Calculated properties

Calculations on ScTiN2 in Fd-3m with r2SCAN yield a total magnetic moment per atom of 0.00 μB/atom.

With r2SCAN, we obtain for NiV2S4 in C2/m a total magnetic moment per atom of 0.29 μB/atom.